| Crystal | Space group | Theory | Remark | Cell volume per atom [Å^3/atom] |
|---|---|---|---|---|
| tetragonal Ti6CoCuRh4 | I4/mmm, No. 139 | HSE06 | doubtful | 14.4 |